First-principles data

Compound & Space group & Case & Method & Result \\
\hline
LaInCu2O4 & P-3m1 & - & PBEsol & lowest optical phonon at the zone centre (negative if imaginary) 27.11 cm⁻¹ \\
LaPtZnAl2 & I4mm & on the lattice of SrPtZnAl2 & HSEsol+SOC & calculated band gap 0.00 eV \\